{"formula": "methylated a-SiO2 (SiOCH model) with 2.8 Si-CH3 and 1.4 OH per nm²", "case": "reaction imidazole → N2C3H3* + H* (by N-H scission, opening one of the surface's Si-O bonds), 1.45 nm² supercell", "xc": "rev-vdW-DF2//r2SCAN+rVV10", "remark": "r2SCAN+rVV10 missed its lab check on barriers; a lower path may exist; one patch of a glass that a learned potential made; the slab may have a lower form", "energy barrier with respect to the adsorbed state [eV]": 2.53, "ETS relative to the separated reactants [eV]": 1.49}
{"formula": "hydrogen-terminated silicon (111) with one Si-H bond per top-layer atom", "case": "etch step (*Si)3SiBr + HF(g) → (*Si)2SiBrF + *SiH (HF breaking the Si-Si back bond), 1.15 nm² surface cell", "xc": "HSE06-D3(BJ)//r2SCAN+rVV10", "remark": "r2SCAN+rVV10 missed its lab check on barriers; other bonds change too", "reaction barrier measured from the adsorbed initial state [eV]": 2.29, "TS energy relative to isolated reactants [eV]": 2.08, "activation energy of the reverse reaction [eV]": 2.03}
{"formula": "otherwise H-covered Si(001) with a (2×1) reconstruction", "case": "reaction H2O(g) → OH* + H* (dissociative adsorption; OH goes to the Si atom and H to the Ge atom) at the two atoms of one dimer (bare Si and bare Ge), 2.36 nm² surface cell", "xc": "ωB97M-V//r2SCAN+rVV10", "remark": "r2SCAN+rVV10 missed its lab check on barriers", "activation energy with respect to the adsorbed reactant [eV]": 0.52, "ETS relative to separated reactants [eV]": -0.36, "reverse reaction barrier [eV]": 2.16}